Crystal	Space group	Method	Result
Al4 B12 La3	I4/mmm	PBE	volume 13.0 Å³/atom
As1 Ca1 Cs1	P4/nmm	r²SCAN+rVV10	energy of formation -1.08 eV/atom